First-principles data

LAK on r²SCAN geometries run on amorphous multicomponent oxide with In, Ga and Zn cations in a mole ratio of 3:2:1, In atom (bonded to 5 O; 3.62 Å from the defect) at an O vacancy (charge 0; the missing O was bonded to 1 In, 1 Ga and 1 Zn; nearest metals Zn at 1.5 Å, Ga at 1.7 Å, In at 2.5 Å, In at 3.1 Å and Ga at 3.4 Å) (remark: such values missed their lab check, which had only other elements; a learned potential made the glass) finished: quadrupole coupling constant C_Q of ¹¹⁵In = 194 MHz
HSE06 on r²SCAN geometries run on amorphous multicomponent oxide with In, Ga and Zn cations in a mole ratio of 3:1:1, In atom (bonded to 5 O; 3.14 Å from the defect) at an O vacancy holding one H (charge +1; as H on metal; the missing O was bonded to 2 In, 1 Ga and 1 Zn; nearest metals Ga at 1.8 Å, Zn at 2.3 Å, In at 2.6 Å, In at 2.9 Å and In at 3.1 Å) (remark: such values missed their lab check, which had only other elements; a learned potential made the glass) finished: quadrupole coupling constant C_Q of ¹¹⁵In = 348 MHz
LAK on r²SCAN geometries run on amorphous form of InGaZnO4, In atom (bonded to 6 O; 3.64 Å from the defect) at an O vacancy holding one H (charge -1; as H on metal; the missing O was bonded to 1 In and 2 Ga; nearest metals Ga at 1.7 Å, Ga at 1.8 Å, In at 2.4 Å, Zn at 2.8 Å and Zn at 3.2 Å) (remark: such values missed their lab check, which had only other elements; a learned potential made the glass; metals trap two of the electrons, and in HSE06 such forms are almost never as stable as charge +1) finished: quadrupole coupling constant C_Q of ¹¹⁵In = -130 MHz
LAK on r²SCAN geometries run on amorphous multicomponent oxide with In, Ga and Zn cations in a mole ratio of 10:1:1, In atom (bonded to 4 O; to 5 O without the defect; 2.55 Å from the defect) at an O vacancy (charge +2; the missing O was bonded to 4 In; nearest metals In at 2.1 Å, In at 2.2 Å, In at 2.5 Å, In at 2.6 Å and Zn at 3.4 Å) (remark: such values missed their lab check, which had only other elements; a learned potential made the glass) finished: quadrupole coupling constant C_Q of ¹¹⁵In = 135 MHz